crystal  case  theory  remark  result
amorphous ZrF4  reaction Zr* + F* + H2(g) → ZrH* + HF(g) at a top Zr atom (originally bonded to 6 F), 1.39 nm² cell  HSE06-D3(BJ)//r²SCAN+rVV10  not checked against measurements; one site of one small amorphous model  reaction energy of the ligand's uptake 1.76 eV
SiOCN (amorphous, 11 at% H, model formula Si₄₀O₄₀N₁₈C₁₀H₁₄)  reaction Si-O + CH3OH → Si-OCH3 + H-O of one molecule with one Si-O bond, at one 1.6 Å bond picked as typical, with the attacked Si bonded to 3 O and 1 C, and the leaving O to 2 Si at an angle of 120° to the bond  r²SCAN+rVV10  this method missed its lab check on reaction energies; the glass is a bond-switching model; other bonds change too; the attacked bond doesn't fully break  reaction energy (from the free gas and the empty glass, negative if favourable) 1.68 eV
clean W(110) surface  C atom (in CH3; bonded to 3 H, and to 3 W of the surface) of the adsorbed product of the step GaMe3 → GaMe2* + Me*, coverage 0.88 per nm²  r²SCAN ΔSCF on r²SCAN+rVV10 geometries  its lab check passed, but had no case like this; the product may have lower forms  core-level C 1s binding energy (from the Fermi level, calibrated to one measured line) 284.44 eV
interstitial O near the interface of SiO2 on the polar faces of GaN  5.1 Å into the GaN from interface 2, the N face, (000-1), of GaN against SiO2, bonded to 4 Ga at charge +2, bonded to 3 Ga at charge -2  TASK  one site in one model; the same calculation in HSE06 missed its lab check  effective correlation energy U (charge -1) -1.20 eV
non-crystalline In₂O₃  In atom (bonded to 6 O; 2.56 Å from the defect) at interstitial H (charge +1; as a hydroxyl; nearest metals In at 2.6 Å, In at 2.7 Å, In at 2.8 Å, In at 2.9 Å and In at 2.9 Å)  DFT-r2SCAN  such values missed their lab check, which had only other elements; a learned potential made the glass; the sign means little, as η is near 1  quadrupole coupling C_Q of ¹¹⁵In 144 MHz; field-gradient asymmetry η 0.98
amorphous GeS2  reaction Ge-S + HCl → Ge-Cl + H-S of one molecule with one Ge-S bond, at one 2.22 Å bond picked as typical, with the attacked Ge bonded to 4 S, and the leaving S to 2 Ge at an angle of 106° to the bond  r²SCAN+rVV10  this method missed its lab check on reaction energies; a learned potential made the glass  free energy of reaction (each gas at 1 bar, 25 °C) 0.63 eV; free energy of reaction (each gas at 1 bar, 400 °C) 1.17 eV; free energy of reaction (each gas at 1 bar, 900 °C) 1.86 eV
amorphous SiO2 of low density  reaction Si-O + HCl → Si-Cl + H-O of one molecule with one Si-O bond, at one 1.64 Å bond picked for a low product, with the attacked Si bonded to 4 O, and the leaving O to 2 Si at an angle of 134° to the bond  r²SCAN on r²SCAN+rVV10 geometries  barely checked against measurements; the glass is a bond-switching model; probably about 0.2 eV too low, to judge by coupled cluster on molecules  transition-state energy (relative to the free gas and the empty glass) 1.14 eV; activation barrier (from the molecule's lowest state beside the bond) 1.27 eV
Si(111):H (1 H per top Si)  etch step (*Si)GeH2(OH) + H(g) → *Si• + GeH3(OH)(g) (H• breaking the last Ge-Si back bond, from the Ge side), 1.15 nm² cell  RPBE//r²SCAN+rVV10  not checked against measurements  adsorption energy before reaction (negative if bound) 0.12 eV; reaction energy (from the separated reactants to the separated products) -1.20 eV; reaction energy (from the separated reactants to the adsorbed products, before desorption) -1.05 eV; desorption energy of the gaseous product -0.15 eV
surface reaction CH₃OH(ads) → CH₃(ads) + OH(ads) on CH₂CHCH₂-covered Mo(321) (2.7 CH₂CHCH₂ per nm²)  1.11 nm² cell  RPBE//rev-vdW-DF2  not checked against measurements  reaction energy (each species adsorbed separately) -1.48 eV
amorphous oxide of Ga and Zn in the atomic ratio 2:1  Ga atom (neighbours O at 1.81, 1.84, 1.84 and 1.89 Å; nearest metal Zn at 2.87 Å; 3.58 Å from the defect) at interstitial H (charge +1; as a hydroxyl; nearest metals Zn at 2.4 Å, Ga at 2.4 Å, Ga at 2.6 Å, Zn at 2.6 Å and Ga at 2.8 Å)  HSE06 on r²SCAN geometries  such values missed their lab check; a learned potential made the glass; includes a lasting rearrangement of the glass  quadrupole coupling C_Q of ⁷¹Ga 19.3 MHz; field-gradient asymmetry η 0.12
Pca2₁ HfO₂ with 12.5% La on cation sites, compensated by vacancies on 3.12% of O sites  clamped to the polar phase's (001) plane at +2% biaxial strain, in its own lowest orientation, one quasi-random Hf28La4O62 cell  HSE06 on r²SCAN+rVV10 geometries  not checked against measurements; the polar phase is strongly distorted  highest filled level relative to the polar Pca21 film's (aligned at the anions) -0.02 eV; lowest empty level relative to the polar Pca21 film's (aligned at the anions) 0.04 eV
pristine (-111) facet of m-ZrO₂  N atom (bonded to 2 C and Zr, and to Zr of the surface; one of 2 alike) of intact adsorbed Zr(NMe2)4, coverage 0.75 per nm²  r²SCAN ΔSCF on r²SCAN+rVV10 geometries  not checked against measurements; at best metastable, as a reacted form is lower  core-level N 1s binding-energy shift (relative to N bonded to 2 C and Zr in gaseous Zr(NMe2)4) -0.22 eV; initial-state part of the N 1s shift (relative to N bonded to 2 C and Zr in gaseous Zr(NMe2)4) 0.82 eV; final-state (screening) part of the N 1s shift (relative to N bonded to 2 C and Zr in gaseous Zr(NMe2)4) -1.04 eV